* Co3Ni3Cu (space group Pmma): r2SCAN density 9.20 g/cm^3, formation energy with respect to competing phases 19 meV atom⁻¹, E_coh 4.58 eV/atom, D(E_F) 0.55 per eV per atom
* O4RuTl (space group P2_1/c): r2SCAN mean atomic volume 12 Å³ per atom
* O2Pb3 (space group Pbcm): r²SCAN+rVV10 magnetic moment per atom 0.0 μB per atom
* Ba2GeTe2Se2 (space group Pnma): HSE06 calculated direct band gap 1.82 eV
* CoInRhZr (space group F-43m): r2SCAN compression modulus 160 GPa
* La4PZn5 (space group P2/m): r2SCAN density 6.17 g/cm^3, formation energy with respect to competing phases 46 meV atom⁻¹, E_coh 3.27 eV/atom, D(E_F) 0.79 per eV per atom
* Si2W5 (space group I4/mmm): r2SCAN formation energy -0.1 eV/atom
* Bi8IrO15 (space group P1): HSE06 calculated direct band gap 1.28 eV
* Cr5O12 (space group R-3): r²SCAN+U G-modulus 28 GPa, Young's modulus 63 GPa
* Mn3B4 (space group Immm), (121) surface: r2SCAN specific surface energy 2.2 J m-2
* Ge2P2Zn (space group C2): r²SCAN+rVV10 magnetic moment per atom 0.0 μB per atom
* D019 Co3Pt, double counting: fixed, bands: pbesol, kelvin: 600: PBEsol+DMFT at 600 K with a fixed double counting, paramagnetic DMFT spectral gap in the paramagnetic state 0.0 eV, m*/m_DFT from DMFT 2.30, γ per formula unit (DMFT) 75.3 mJ/(mol K²), largest PM-state long-lived site magnetic moment along one axis calculated with DMFT 1.00 μ_B, largest equal-time local moment ⟨m_z²⟩^(1/2) from dynamical mean-field theory (DMFT) 1.69 μ_B